DFT results

C dangling bond (backed by three Si) near the interface of nitrided SiO2 on 4H-SiC(11-20), 0.8 Å on the 4H-SiC side of interface 2 by HSE06 (remark: one site in one model; one charge is only metastable; this method failed its lab check) => defect level (+1/0) above EV of 4H-SiC -0.36 eV, +1/0 transition level below the CBM of 4H-SiC 3.50 eV, thermodynamic transition level ε(+1/0) relative to the valence band maximum of amorphous SiO2 2.23 eV, CTL (+1/0) depth below the a-SiO2 CBM 5.24 eV